r2SCAN+rVV10 run on rhombohedral K3La3USe8 [R-3m, no. 166] finished: magnetic moment = 0.00 μB per atom
DFT-r2SCAN run on orthorhombic Sc6Co5 [Immm, no. 71] finished: magnetic moment = 0.00 μB per atom